Compound & Space group & System & Method & Remark & Result \\
\hline
La3Sc7Ge8 & P-1 & no spin & r²SCAN & - & energy of formation -0.96 eV/atom \\
SrCdHf$_2$O$_6$ & Cmcm & - & G₀W₀@r2SCAN & - & calculated excess of the least direct gap over the band gap by G0W0, before the exciton 0.00 eV \\
ScRuSn$_2$ & P$\bar{3}$m1 & - & r²SCAN & the magnetic order is undecided & net moment 0.06 μB/atom \\
As2Te3 & Ia-3 & (301) surface & r2SCAN+D4 & may be polar & surface energy 0.32 J/m2 \\